Zn3HfAl2 (space group #123) by GGA-PBEsol → E_f -0.1 eV per atom